{"compound": "gaseous SnMe2", "system": "name: dimethyltin", "method": "ωB97M-V//ωB97X-D3(BJ)", "Sn 5p share of the orbital emptied by vertical ionization [%]": 44, "C 2p share of the orbital emptied by vertical ionization [%]": 24, "Sn 5s share of the orbital emptied by vertical ionization [%]": 22, "H 1s share of the orbital emptied by vertical ionization [%]": 5, "root-mean-square radius of the orbital emptied by vertical ionization [Å]": 1.9}
{"compound": "gaseous SnMeBr", "system": "name: bromo(methyl)tin", "method": "ωB97M-V//ωB97X-D3(BJ)", "Sn 5p share of the orbital emptied by vertical ionization [%]": 30, "C 2p share of the orbital emptied by vertical ionization [%]": 24, "Sn 5s share of the orbital emptied by vertical ionization [%]": 20, "Br 4p share of the orbital emptied by vertical ionization [%]": 18, "root-mean-square radius of the orbital emptied by vertical ionization [Å]": 2.1}
{"compound": "gaseous SnMe(OH)2", "system": "name: dihydroxo(methyl)tin", "method": "ωB97M-V//ωB97X-D3(BJ)", "Sn 5p share of the orbital emptied by vertical ionization [%]": 35, "Sn 5s share of the orbital emptied by vertical ionization [%]": 23, "O 2p share of the orbital emptied by vertical ionization [%]": 21, "C 2p share of the orbital emptied by vertical ionization [%]": 12, "share of the orbital emptied by vertical ionization that lies outside the free atoms' occupied shells [%]": 5, "root-mean-square radius of the orbital emptied by vertical ionization [Å]": 1.9}
{"compound": "gaseous SnMe2(OMe)", "system": "name: methoxodimethyltin", "method": "ωB97M-V//ωB97X-D3(BJ)", "Sn 5p share of the orbital emptied by vertical ionization [%]": 46, "Sn 5s share of the orbital emptied by vertical ionization [%]": 17, "C 2p share of the orbital emptied by vertical ionization [%]": 15, "O 2p share of the orbital emptied by vertical ionization [%]": 11, "H 1s share of the orbital emptied by vertical ionization [%]": 5, "root-mean-square radius of the orbital emptied by vertical ionization [Å]": 1.9}
{"compound": "gaseous SnH2Cl", "system": "name: chlorodihydridotin", "method": "ωB97M-V//ωB97X-D3(BJ)", "Sn 5p share of the orbital emptied by vertical ionization [%]": 55, "Sn 5s share of the orbital emptied by vertical ionization [%]": 16, "H 1s share of the orbital emptied by vertical ionization [%]": 13, "Cl 3p share of the orbital emptied by vertical ionization [%]": 12, "share of the orbital emptied by vertical ionization that lies outside the free atoms' occupied shells [%]": 4, "root-mean-square radius of the orbital emptied by vertical ionization [Å]": 1.8}